Computed values

crystal  space group  case  functional  result
Sr2ScPaO6  P21/c  no spin  DFT (r2SCAN)  volume 14.6 Å³ per atom
monoclinic AgKO2  C2/m  -  a learned potential, on a structure that the potential relaxed and DFT didn't  volume by a learned potential, on a structure that it relaxed and DFT didn't 15.72 Å³ per atom; formation energy by a learned potential, on a structure that it relaxed and DFT didn't -0.716 eV per atom; energy above rivals by a learned potential, on a structure that it relaxed and DFT didn't 9 meV per atom
orthorhombic Ba2P2Zn  Ibam  -  DD-RSH-CAM with spin-orbit coupling  theoretical excess of the least direct gap over the band gap by DD-RSH-CAM 0.14 eV
HgZn2Cl6  C222  -  r²SCAN+rVV10  volume 25.4 Å³ per atom
monoclinic ClI5Zr3  P21/m  -  hybrid DFT (HSE06)  theoretical band gap 0.75 eV
monazite-type CaSO4  P21/c  -  DD-RSH-CAM  theoretical excess of the least direct gap over the band gap by DD-RSH-CAM 0.09 eV
monoclinic BeCrF5Na  C2/c  -  r²SCAN+U  energy of formation -3.09 eV per atom
monoclinic AsCoMnO5  C2/c  -  PBE+U  volume 12.3 Å³ per atom
LuNi2 Laves phase  Fd-3m  -  DFT (r2SCAN)  shear modulus 59 GPa; Young's modulus 155 GPa
hexagonal MnSn4Ti  P6222  -  DFT (r2SCAN)  largest atomic moment 3.66 μB; magnetisation 0.27 T; size of the spin polarisation at Fermi level 12 %; lead of parallel spins over the best other order 32 meV per magnetic atom
rhombohedral EuF6Si  R-3  -  DFT (r2SCAN)  volume 13.6 Å³ per atom
orthorhombic Na2PtTe2  Cmc21  -  hybrid DFT (HSE06)  theoretical band gap 1.43 eV